DFT results

According to PBE+U, K2Mo2O7 (space group P-1) has a calculated smallest direct gap of 3.53 eV.

At the r2SCAN0 level, Br9Rb3Sb2 (space group P-3m1) (on the r2SCAN+rVV10 structure) shows a calculated smallest direct gap of 3.09 eV. Experiment gives Br9Rb3Sb2 (P-3m1) an optical gap of 2.48 eV.

According to PBE+D3, CaMn2O4 (space group Pbcm) has a calculated smallest direct gap of 1.56 eV.

According to G0W0 from r2SCAN, zinc-blende AlP (on the r2SCAN structure) has a calculated smallest direct gap of 4.46 eV. In experiments on it, the smallest direct gap is 3.62 eV (zincblende, 300 K, excitonic gap, photoluminescence).